DFT (r2SCAN) predicts that a Ga atom (bonded to 4 O; 2.70 Å from the defect) at an O vacancy holding one H (charge -1; as H on metal; the missing O was bonded to 3 Ga; nearest metals Ga at 1.9 Å, Ga at 2.1 Å, Ga at 2.4 Å, Ga at 2.7 Å and Ga at 3.4 Å) in amorphous oxide of In and Ga in the atomic ratio 1:2 (remark: such values missed their lab check; a learned potential made the glass; it may ionize in a larger cell; metals trap two of the electrons, and in HSE06 such forms are almost never as stable as charge +1) has a NQCC C_Q for Ga-71 of -21.9 MHz and an asymmetry parameter η of the electric field gradient tensor of 0.57. LAK on r2SCAN geometries gives a Ga atom (bonded to 4 O; 2.73 Å from the defect) at an O vacancy with one H 3.9 Å away (charge +1; as H on metal; the missing O was bonded to 3 Ga; the metals nearest to the vacant site are Ga at 1.8 Å, Ga at 2.1 Å, Ga at 2.4 Å, Ga at 2.9 Å and Ga at 3.2 Å) in amorphous oxide of Ga and Zn in the atomic ratio 5:1 (remark: such values missed their lab check; a learned potential made the glass; the sign means little, as η is near 1) a NQCC C_Q for Ga-71 of 13.3 MHz. LAK on r2SCAN geometries gives a Ga atom (bonded to 5 O at 1.88 to 1.97 Å) in amorphous Ga2O3 (defect-free, quenched sample 7) (remark: such values missed their lab check; a learned potential made the glass) a NQCC C_Q for Ga-71 of 13.4 MHz. HSE06 on r2SCAN geometries gives a Ga atom (bonded to 4 O; 3.62 Å from the defect) at an O vacancy (charge +2; the missing O was bonded to 2 Ga and 1 Zn; nearest metals Ga at 1.7 Å, Ga at 2.0 Å, Zn at 2.3 Å, Ga at 2.6 Å and Ga at 2.7 Å) in amorphous Ga-Zn oxide (Ga:Zn = 1:1) (remark: such values missed their lab check; a learned potential made the glass) a NQCC C_Q for Ga-71 of -15.1 MHz. HSE06 on r2SCAN geometries gives a Ga atom (neighbours O at 1.83, 1.84 and 1.91 Å; H at 1.64 Å; nearest metal Zn at 3.16 Å; 1.64 Å from the defect) at interstitial H (charge -1; as H on metal; nearest metals Ga at 1.6 Å, Zn at 1.8 Å, Zn at 3.0 Å, Ga at 3.4 Å and Ga at 3.4 Å) in amorphous oxide of Ga and Zn in the atomic ratio 2:1 (remark: such values missed their lab check; a learned potential made the glass; usually not the lowest form at this charge) a NQCC C_Q for Ga-71 of 18.0 MHz and an asymmetry parameter η of the electric field gradient tensor of 0.44. HSE06 on r2SCAN geometries predicts that a Ga atom (bonded to 4 O; 3.53 Å from the defect) at an O vacancy holding one H (charge -1; as H on metal; the missing O was bonded to 3 In; nearest metals In at 1.7 Å, In at 1.8 Å, In at 2.2 Å, Zn at 3.1 Å and In at 3.2 Å) in InGaZnO<sub>4</sub> in the amorphous phase (remark: such values missed their lab check; a learned potential made the glass; it may ionize in a larger cell; metals trap two of the electrons, and in HSE06 such forms are almost never as stable as charge +1) has a NQCC C_Q for Ga-71 of 14.6 MHz. LAK on r2SCAN geometries predicts that a Ga atom (bonded to 4 O at 1.85 to 1.89 Å) (the highest in coupling of 3 such) in amorphous oxide of In and Ga in the atomic ratio 1:5 (pristine structure from quench run 7) (remark: such values missed their lab check; a learned potential made the glass) has a NQCC C_Q for Ga-71 of 21.9 MHz. LAK on r2SCAN geometries predicts that a Ga atom (bonded to 4 O at 1.82 to 1.90 Å) in a-In–Ga–Zn–O with cation ratio In:Ga:Zn = 2:3:1 (pristine structure from quench run 5) (remark: such values missed their lab check; a learned potential made the glass) has a NQCC C_Q for Ga-71 of 15.7 MHz. HSE06 on r2SCAN geometries predicts that a Ga atom (bonded to 4 O; 2.87 Å from the defect) at an O vacancy (charge +2; the missing O was bonded to 2 Ga and 1 Zn; nearest metals Zn at 2.1 Å, Ga at 2.3 Å, Ga at 2.9 Å, Ga at 3.0 Å and Zn at 3.7 Å) in amorphous In-Ga-Zn oxide (In:Ga:Zn = 1:2:1) (remark: such values missed their lab check; a learned potential made the glass; the sign means little, as η is near 1) has a NQCC C_Q for Ga-71 of 21.8 MHz. r2SCAN with semicore states gives a Ga atom (bonded to 5 O at 1.86 to 2.06 Å) in amorphous oxide of In and Ga in the atomic ratio 2:1 (pristine structure from quench run 3) (remark: such values missed their lab check; a learned potential made the glass) a NQCC C_Q for Ga-71 of 27.8 MHz. LAK on r2SCAN geometries gives a Ga atom (bonded to 4 O; 3.65 Å from the defect) at an O vacancy holding two H (charge 0; as two H on metals; the missing O was bonded to 3 Ga; nearest metals Ga at 2.1 Å, Ga at 2.3 Å, Ga at 2.9 Å, Zn at 3.0 Å and Ga at 3.2 Å) in a-In–Ga–Zn–O with cation ratio In:Ga:Zn = 1:4:1 (remark: such values missed their lab check; a learned potential made the glass; includes a lasting rearrangement of the glass) a NQCC C_Q for Ga-71 of -18.9 MHz. LAK on r2SCAN geometries predicts that a Ga atom (bonded to 5 O; 3.63 Å from the defect) at interstitial H (charge -1; as a hydroxyl; nearest metals Ga at 2.3 Å, Zn at 2.5 Å, Zn at 3.0 Å, In at 3.2 Å and Zn at 3.4 Å) in a-In–Ga–Zn–O with cation ratio In:Ga:Zn = 1:3:2 (remark: such values missed their lab check; a learned potential made the glass; metals trap two of the electrons, and in HSE06 such forms are almost never as stable as charge +1) has a NQCC C_Q for Ga-71 of -20.3 MHz. LAK on r2SCAN geometries predicts that a Ga atom (bonded to 5 O; 3.03 Å from the defect) at interstitial H (charge -1; as a hydroxyl; nearest metals Ga at 2.4 Å, In at 2.7 Å, In at 2.8 Å, Ga at 3.0 Å and Ga at 3.1 Å) in amorphous oxide of In and Ga in the atomic ratio 1:1 (remark: such values missed their lab check; a learned potential made the glass; it may ionize in a larger cell; metals trap two of the electrons, and in HSE06 such forms are almost never as stable as charge +1) has a NQCC C_Q for Ga-71 of 20.8 MHz. HSE06 on r2SCAN geometries gives a Ga atom (bonded to 4 O; 2.59 Å from the defect) at interstitial H (charge -1; as a hydroxyl; nearest metals Zn at 2.4 Å, In at 2.6 Å, Ga at 2.6 Å, Ga at 2.6 Å and Zn at 2.7 Å) in a-In–Ga–Zn–O with cation ratio In:Ga:Zn = 1:3:6 (remark: such values missed their lab check; a learned potential made the glass; metals trap two of the electrons, and in HSE06 such forms are almost never as stable as charge +1) a NQCC C_Q for Ga-71 of -7.7 MHz. HSE06 on r2SCAN geometries gives a Ga atom (bonded to 4 O; 3.91 Å from the defect) at interstitial H (charge -1; as H on metal; nearest metals Zn at 1.6 Å, In at 2.4 Å, Ga at 2.9 Å, In at 3.0 Å and In at 3.0 Å) in a-In–Ga–Zn–O with cation ratio In:Ga:Zn = 4:1:1 (remark: such values missed their lab check; a learned potential made the glass; usually not the lowest form at this charge) a NQCC C_Q for Ga-71 of -17.2 MHz. HSE06 on r2SCAN geometries gives a Ga atom (bonded to 4 O; 3.60 Å from the defect) at an O vacancy holding one H (charge +1; as H on metal; the missing O was bonded to 2 In and 2 Zn; nearest metals In at 1.9 Å, Zn at 2.0 Å, Zn at 2.2 Å, In at 3.0 Å and Ga at 3.0 Å) in amorphous In-Ga-Zn oxide (In:Ga:Zn = 1:1:4) (remark: such values missed their lab check; a learned potential made the glass) a NQCC C_Q for Ga-71 of -28.1 MHz.